Simulation summary

compound & space group & case & functional & result \\
\hline
AlNbO₄ & #216 & - & B1WC & lowest zone-centre optic mode frequency (negative when imaginary) 51.06 cm⁻¹ \\
MgO₅Zr₂ & #63 & - & DFT-PBEsol & lowest zone-centre optic mode frequency (negative when imaginary) 82.97 cm⁻¹; average high-frequency dielectric constant 4.017; lattice thermal conductivity (κ_xx + κ_yy + κ_zz)/3 at room temperature 9.041 W/m-K; isotopically pure lattice thermal conductivity κ_pure at room temperature, averaged over x, y and z 9.102 W/m-K; directionally averaged long-wavelength refractive index 2.004 \\
SbV₆Zn & #200 & - & DFT-PBEsol & lowest zone-centre optic mode frequency (negative when imaginary) 108.3 cm⁻¹ \\
Hf₂NRu & #71 & - & DFT-PBEsol & lowest zone-centre optic mode frequency (negative when imaginary) 71.53 cm⁻¹ \\
AsBrCl₂ & #1 & at a pressure of 8 GPa & PET-OMat-S+D3(BJ) (machine-learned potential) & lowest zone-centre optic mode frequency (negative when imaginary) 78.87 cm⁻¹ \\
Sn2Si2CGe3 & Amm2 & -4.5% uniaxial strain along [001], other dimensions held & DFT-PBEsol & lowest zone-centre optic mode frequency (negative when imaginary) 37.50 cm⁻¹ \\
Ag₂BaMg & #166 & - & HSE03 & lowest zone-centre optic mode frequency (negative when imaginary) 61.71 cm⁻¹ \\
BeCdHP & #156 & - & PET-OMAD-S (machine-learned potential) & lowest zone-centre optic mode frequency (negative when imaginary) 82.38 cm⁻¹ \\
InSc3SeTe5 & R3m & - & rVV10 & lowest zone-centre optic mode frequency (negative when imaginary) -31.94 cm⁻¹ \\
lithium niobate-type GeO₃Zn & - & - & DFT-PBEsol & lowest zone-centre optic mode frequency (negative when imaginary) 123.1 cm⁻¹; lattice thermal conductivity (κ_xx + κ_yy + κ_zz)/3 at room temperature 9.725 W/m-K; κ_ph(300 K) perpendicular to the c axis 9.584 W/m-K; lattice thermal conductivity κ_L along c at room temperature 10.01 W/m-K; isotopically pure lattice thermal conductivity κ_pure at room temperature, averaged over x, y and z 9.905 W/m-K \\
Fe₃Si & #225 & - & MACE-MPA-0 (machine-learned potential) & lowest zone-centre optic mode frequency (negative when imaginary) 191.6 cm⁻¹ \\
hcp Ru & P63/mmc & +1% uniaxial strain along [1-100] & hybrid DFT (HSE06) & lowest zone-centre optic mode frequency (negative when imaginary) 210.9 cm⁻¹ \\